Simulation summary

GGA-PBEsol gives a Ga atom occupying an Al lattice site in Heusler TiCu2Al (site fraction 1/8) an electronic density of states near the Fermi level (within about 0.4 eV) of 0.466 states/eV per atom. r²SCAN predicts that Zn substituting for Ag in AgCu6 (I4/mmm) (1 in 5) has an electronic density of states near the Fermi level (within about 0.4 eV) of 0.279 states/eV per atom. vdW-DF-C09 gives a neutral N interstitial in Ru5CuAl6 (Immm) (24-atom cell) an electronic density of states near the Fermi level (within about 0.4 eV) of 0.389 states/eV per atom. GGA-PBEsol gives a Ge atom occupying a Mn lattice site in Heusler MnCo2Sn (site fraction 1/8) an electronic density of states near the Fermi level (within about 0.4 eV) of 0.436 states/eV per atom, a spin polarisation near the Fermi level of 38.71 %, a net magnetic moment of the simulation cell (spin only) of 37.12 Bohr magnetons and a highest spin moment of any atom of 3.205 Bohr magnetons. r²SCAN gives a neutral Nb vacancy in LaHfNbN3 (P21/m, No. 11) (simulation box of 24 atoms) an electronic density of states near the Fermi level (within about 0.4 eV) of 0.243 states/eV per atom. GGA-PBEsol gives Ga substituting for Al (5-fold site) in La2Zn5Al3 (C222) (1 in 9) an electronic density of states near the Fermi level (within about 0.4 eV) of 0.433 states/eV per atom. optB88-vdW predicts that a neutral Ca-on-Rh antisite defect in Ca2RhPdSn4 (Amm2, No. 38) (simulation box of 32 atoms) has an electronic density of states near the Fermi level (within about 0.4 eV) of 0.420 states/eV per atom. SG4 predicts that a C atom occupying a N lattice site in In4NP2As (Pmm2, No. 25) (site fraction 1/4) has an electronic density of states near the Fermi level (within about 0.4 eV) of 0.178 states/eV per atom. PBEsol+SOC predicts that a Zr atom occupying an Am lattice site in americium monoantimonide (AmSb) (R-3m, No. 166) (site fraction 1/14) has an electronic density of states near the Fermi level (within about 0.4 eV) of 1.864 states/eV per atom, a net magnetic moment of the simulation cell (spin only) of 6.014 Bohr magnetons, a highest spin moment of any atom of 5.960 Bohr magnetons and a maximum absolute local orbital moment of 1.072 Bohr magnetons. r²SCAN+D3(BJ)-ATM predicts that an As atom occupying a S lattice site in CsYbS2 (P63/mmc, No. 194) (site fraction 1/16) has an electronic density of states near the Fermi level (within about 0.4 eV) of 2.540 states/eV per atom. HSE gives Pd2F5 (P-1, No. 2) an electronic density of states near the Fermi level (within about 0.4 eV) of 0.252 states/eV per atom. GGA-PBEsol predicts that a neutral Pd-on-Sc antisite defect in MgScPdNi (F-43m, No. 216) (simulation box of 32 atoms) has an electronic density of states near the Fermi level (within about 0.4 eV) of 0.574 states/eV per atom. rev-vdW-DF2 predicts that TiWPt2Al4 (Pmm2, No. 25) has an electronic density of states near the Fermi level (within about 0.4 eV) of 0.552 states/eV per atom. GGA-PBEsol predicts that a neutral V vacancy (site 2 of 2) in Ta3NbV2C6 (P4mm) (48-atom cell) has an electronic density of states near the Fermi level (within about 0.4 eV) of 0.375 states/eV per atom. LDA gives an O atom occupying a N lattice site (next to 4 V and 2 W) in V2W2CN3 (Fmm2, No. 42) (site fraction 1/9) an electronic density of states near the Fermi level (within about 0.4 eV) of 0.394 states/eV per atom. r²SCAN gives a neutral Ir-on-Ga antisite defect (site 1 of 2) in FeIr4ZnGa2 (P4/mmm, No. 123) (simulation box of 32 atoms) an electronic density of states near the Fermi level (within about 0.4 eV) of 0.316 states/eV per atom, a spin polarisation near the Fermi level of 13.49 %, a net magnetic moment of the simulation cell (spin only) of 16.54 Bohr magnetons and a highest spin moment of any atom of 3.439 Bohr magnetons. HSE predicts that a Ni atom occupying a Mo lattice site in A15 Mo3Pt (Pm-3n, No. 223) (site fraction 1/24) has an electronic density of states near the Fermi level (within about 0.4 eV) of 0.698 states/eV per atom. SG4 gives Y8FeSb3Te2Se2 (C2/m) an electronic density of states near the Fermi level (within about 0.4 eV) of 0.544 states/eV per atom. r²SCAN+SOC predicts that a neutral Se self-interstitial in Ta2W2S3Se5 (Pm, No. 6) (simulation box of 24 atoms) (remark: doubtful: the cells may differ in a second way, such as a distortion that only some of them made, so their differences needn't come from the stated change) has an electronic density of states near the Fermi level (within about 0.4 eV) of 0.293 states/eV per atom. LDA gives a Sc atom occupying a Nb lattice site in 2H-niobium(IV) sulfide (x_Sc = 12.5%) (remark: doubtful: the cells may differ in a second way, such as a distortion that only some of them made, so their differences needn't come from the stated change) an electronic density of states near the Fermi level (within about 0.4 eV) of 0.609 states/eV per atom. GGA-PBEsol predicts that Ti2CrIr (P4/mmm, No. 123) has an electronic density of states near the Fermi level (within about 0.4 eV) of 0.825 states/eV per atom. GGA-PBEsol gives a Fe atom occupying a Cu lattice site in GdAuCu4 (F-43m, No. 216) (site fraction 1/16) an electronic density of states near the Fermi level (within about 0.4 eV) of 0.556 states/eV per atom, a spin polarisation near the Fermi level of -19.22 %, a net magnetic moment of the simulation cell (spin only) of 30.83 Bohr magnetons and a highest spin moment of any atom of 6.983 Bohr magnetons. r²SCAN+SOC gives a neutral Y vacancy in Y3NiAl3Ge2 (P31m, No. 157) (simulation box of 27 atoms) an electronic density of states near the Fermi level (within about 0.4 eV) of 0.388 states/eV per atom. GGA-PBEsol predicts that an Al atom occupying a Si lattice site (site 1 of 6) in PdNi2Si3 (P4mm, No. 99) (site fraction 1/24) has an electronic density of states near the Fermi level (within about 0.4 eV) of 0.273 states/eV per atom.